With GGA-PBEsol, we obtain for the band of the rock of CH3 bonded to Si (the highest in wavenumber of 3 such; 3 modes per cell) at the reacting site before the step O-SiMe3* + ZrCp(NMe2)3 → O-Zr(C5H5)(NMe2)2* + SiMe3(NMe2) (earlier: SiMe3(NMe2) binds at O-H and loses NMe2 as HNMe2) on α-cristobalite SiO₂(101) surface with 4.9 single silanol groups per nm² (1.6 nm² supercell) (remark: not checked against measurements; rough, from few k-points) an absolute IR intensity A per cell (E ∥ surface, both directions summed) of 380 km/mol.